rVV10 run on Ga3TeSeS in Cm finished: lowest optical phonon frequency at Γ (imaginary shown as negative) = 47.70 1/cm
r2SCAN run on YNi2Al2 in I4/mmm, neutral Al interstitial, 30-atom cell finished: greatest distance moved by any host atom = 0.566 Å
SevenNet-l3i5 (machine-learned potential) run on ordered Ba₀.₂₅Sr₀.₇₅PtIn₂ in Cm, monoclinic finished: E_f = -0.68 eV/atom
HSE06+D3(BJ) run on Hf₂NbTe₆ in C2/m, monoclinic, 2D slab, 1-layer slab (remark: doubtful: it includes the strain energy of another functional's geometry) finished: E_f = -0.56 eV/atom